Computed values

formula & symmetry & system & functional & remark & defect formation energy [eV] \\
\hline
Sc$_2$AlN$_3$ & P2/m & neutral interstitial hydrogen atom, 24-atom supercell, elemental reference states & PET-OMat-S (machine-learned potential) & - & 1.03 \\
cubic SrTiO3 & Pm-3m & neutral H interstitial, 40-atom cell, from the pure elements & GGA-PBEsol & - & 3.21 \\
InGaZnO$_4$ & R3m & neutral zinc-on-indium antisite defect, 28-atom supercell, elemental reference states & LDA & doubtful: it includes the strain energy of another functional's geometry & 2.71 \\
γ-CuI & F-43m & neutral Cu vacancy, 32-atom cell, Cu-rich & PET-MAD-S 1.6 (machine-learned potential) & - & -0.60 \\